Computed values

[RPBE] Sc2AlN3 (I4/mmm, #139), (001) face, 13.1 Å film: VBM depth below vacuum = 2.68 eV